Computed values

r2SCAN meta-GGA run on MnScSe3 (space group R-3) finished: C15 = 7.0 GPa
r2SCAN+rVV10 run on monoclinic C10H24N2O2 (space group P2_1) finished: C11 = 24.0 GPa, C12 = 10.3 GPa, C13 = 11.6 GPa, C22 = 14.1 GPa, C23 = 9.0 GPa, C33 = 24.5 GPa
r2SCAN meta-GGA run on triclinic SrMoO3(SeO3) (space group P-1) finished: C44 = 30.2 GPa, C55 = 21.6 GPa, C66 = 31.1 GPa, C14 = 0.2 GPa, C15 = 2.0 GPa, C16 = -5.5 GPa
r2SCAN meta-GGA run on cubic HfRu3B (space group Pm-3m) finished: C11 = 514 GPa, C12 = 133 GPa, C44 = 138 GPa
r2SCAN+rVV10 run on monoclinic Au2TiTe3 (space group C2/m) finished: C46 = 0.2 GPa
r2SCAN meta-GGA run on orthorhombic titania (space group Pbcn) finished: C11 = 274 GPa, C12 = 154 GPa, C13 = 149 GPa, C22 = 331 GPa, C23 = 140 GPa, C33 = 413 GPa
r2SCAN+U run on rhombohedral Bi2CuFeO6 (space group R3) finished: C11 = 233 GPa, C12 = 121 GPa, C13 = 62.9 GPa, C33 = 166 GPa, C44 = 56.2 GPa, C14 = 13.4 GPa
r2SCAN+rVV10 run on orthorhombic Ba2MnSe3 (space group Cmcm) (remark: elastically unstable) finished: C11 = 72.0 GPa, C12 = 26.2 GPa, C13 = 12.0 GPa, C22 = 38.4 GPa, C23 = 15.4 GPa, C33 = 43.6 GPa